First-principles data

formula & space group & system & theory & remark & formation energy for E$_F$ in the middle of the band gap [eV] \\
\hline
Sn$_7$GeO$_{16}$ & Immm, orthorhombic & $\mathrm{Al_{Sn}}$ center, 2a site at x = 0, y = 0, z = 0, growth conditions giving the lowest defect formation energy & r²SCAN with HSE06 band edges & further charges may be stable & 1.62 \\
YOF & Pnma, orthorhombic & $\mathrm{O_{F}}$ center, at the chemical potential limit most favorable to the defect & r²SCAN with HSE06 band edges & - & -0.53 \\